Compound  Symmetry  Case  Theory  Remark  Result
wurtzite GaN  P63mc  S on N's site next to a vacancy of Ga, net spin 2 μB at charge 0 and 1 μB at charge -1  HISS  such values missed their lab check  relaxation energy (charge 0, from the geometry of charge -1) 0.68 eV; Huang Rhys factor (charge 0, from the geometry of charge -1) 15; effective phonon energy (charge 0, along the 0/-1 configuration coordinate) 40 meV; relaxation energy (charge -1, from the geometry of charge 0) 0.72 eV; Huang Rhys factor (charge -1, from the geometry of charge 0) 15; effective phonon energy (charge -1, along the 0/-1 configuration coordinate) 43 meV
m-HfO2  -  Zr–N complex (Zr_Hf–N_O), charge -1, on the O site with 4 Hf at 2.14 to 2.25 Å, atom: Hf with 6 O at 2.06 to 2.26 Å and 1 N at 2.12 Å, 2.1 Å from the defect  HSE06 ΔSCF on r²SCAN geometries  such values missed their lab check, which had only other elements; the frozen core may make Hf's shifts 10 to 20% too large  core-level Hf 4f binding-energy shift (relative to the perfect crystal) -0.66 eV
interstitial O near the interface of amorphous HfO2 on monolayer MoS2  -  5.5 Å into the amorphous HfO2 from interface 1, bonded to 1 Hf + 1 O at charge +1, bonded to 3 Hf at charge -2  HISS  one site in one model; shallow levels aren't counted; includes a wider rearrangement of the stack; the defect moves or rebonds away from this site; its depth differs with its charge  stable charge with the Fermi level at the VBM of monolayer MoS2 0.00 e; stable charge with the Fermi level at the CBM of monolayer MoS2 -2 e
the first transition state in the aqueous cleavage of the Si-O bond of Si(OH)3-OHf(OH)3 (a cluster model of a silicate of Hf) by water (helped by H3PO4)  -  3 further explicit waters, etchant at 1 mol/L, associative path; at this point: Si-O forms and 2 H transfers  B3LYP-D4/C-PCM  -  Si-O distance (bond to the leaving group) 1.679 Å; magnitude of the imaginary frequency 732 cm-1; Si-O distance (forming bond) 1.808 Å; angle between the forming bond and the bond to the leaving group 93 degrees
3C-SiC  F-43m  Au on Si's site, 3C polytype, charge +2, spin 1/2, about C3v symmetry, nucleus: Au with 4 C at 2.09 to 2.10 Å, part of the defect, 2.1 Å from the atom with the most spin  hybrid DFT (HSE06)  -  net spin on the atom (in its Voronoi cell) 0.173 electrons; net s spin on the atom (in its PAW sphere) -0.007 electrons; net p spin on the atom (in its PAW sphere) 0.094 electrons; net d spin on the atom (in its PAW sphere) 0.083 electrons
O-doped 2H-MoTe2 (P63/mmc) with 2.08% of Te sites substituted (5.4×10²⁰ cm⁻³)  -  non-SOC calculation, bulk layered phase, ordered array of charge-neutral dopants, undoped lattice constants from r2SCAN+rVV10  r²SCAN on r²SCAN+rVV10 geometries  the same calculation in HSE06 missed its lab check  computed change in the band gap on doping (between the host-like band edges) -0.051 eV
anatase TiO2(001) with 10.9 HCl per nm² adsorbed on the clean surface  -  removal of one surface atom as H2O(g), lateral cell area of 1.28 nm²  HSE06//r²SCAN+rVV10  not checked against measurements; a rebuilt layer, which a real surface needn't reach; an upper bound; may include the layer's own relaxation; the starting surface has a lower form  removal energy (at the easiest site found, with any ligands taken from the surface) 0.53 eV
reaction TiCpCl3* → TiCl3* + (Cp)* on Al-terminated γ-TiAl(110) precovered with 7.3 Cl per nm²  -  simulation cell of 1.37 nm² in the surface plane  optB88-vdW//rev-vdW-DF2  the same calculation in rev-vdW-DF2 missed its lab check on clean surfaces' barriers; the surface itself rearranges; the layer rearranges into a lower form than its reference; the program warned about an electronic state; counts from the reactant's rearranged layer; the search may have missed a lower arrangement of the layer; may include a further rebuilding of the surface; the layer is metastable; a lower path may have been missed; only an estimate, as no saddle converged  activation barrier from the adsorbed reactant 2.58 eV